Computed values

InBiSe3 (space group R3m, rhombohedral) by DFT (LDA) -> E_form -0.48 eV per atom
Mn3Tl2Se4 (space group Fmmm, orthorhombic) by MACE-MPA-0 (machine-learned potential) (remark: not the ground state; doubtful: it relaxed to a cell whose proportions differ from the given one's by over 8%) -> E_form -0.34 eV per atom
RuMo7 (space group Im-3m, cubic) by DFT (PBEsol) -> E_form 0.07 eV per atom
Fe2NbSr3Se9 (space group P-3m1, trigonal) by OFR2 -> E_form -0.92 eV per atom
ordered Hg0.4Cd0.6S0.6Se0.4 (space group R3m, rhombohedral) by DFT (PBEsol) -> E_form -0.42 eV per atom
ordered Zr0.8Ti0.2Se (space group C2/m, monoclinic) by mBEEF -> E_form -1.11 eV per atom
InAu2Gd2 (space group P4/mbm, tetragonal) by DFT (PBEsol) -> E_form -0.83 eV per atom
Rh8HfCd3 (space group P3m1, trigonal) by PET-MAD-S 1.6 (machine-learned potential) -> E_form -0.23 eV per atom
ZrMnF6 (space group R-3, rhombohedral) by DFT (PBEsol) -> E_form -3.18 eV per atom
Ru7Ir (space group Fm-3m, cubic) by DFT (PBEsol) -> E_form 0.07 eV per atom
WRe2S2Se4 (space group P3m1) by rev-vdW-DF2 -> E_form -0.36 eV per atom
Sn2Ge3Se3Te2 (space group R-3m) by PET-MAD-S 1.6 (machine-learned potential) -> E_form -0.19 eV per atom
TiB2 (space group R-3m, rhombohedral) by DFT (r2SCAN) -> E_form -0.72 eV per atom [observed: TiB2 (AlB2 type, P6/mmm): formation enthalpy -323.84 kJ/mol, or -1.1188 eV/atom (298 K)]
V2Mg3O8 (space group Cmce, orthorhombic) by WC (remark: doubtful: it includes the strain energy of another functional's geometry) -> E_form -2.73 eV per atom
NiSi2 (space group Pnnm, orthorhombic) by DFT (r2SCAN) -> E_form -0.15 eV per atom [observed: NiSi2 (Fm-3m): formation enthalpy -94.2 kJ/mol (298 K)]
Hf2InYO7 (space group Imma, orthorhombic) by BLYP (remark: doubtful: it includes the strain energy of another functional's geometry) -> E_form -3.23 eV per atom